NbMoN2 (P-6m2) by DFT (PBE) -> volume 10 Å³/atom
MoSiC2 (P-4m2) by PET-OMat-S (machine-learned potential) -> volume 12 Å³/atom
Y₂Sc₂AlN₅ (No. 8) by PET-OMAD-S (machine-learned potential) -> volume 12 Å³/atom
GeSiP₂ (No. 8) by PBE+D3(BJ) -> volume 19 Å³/atom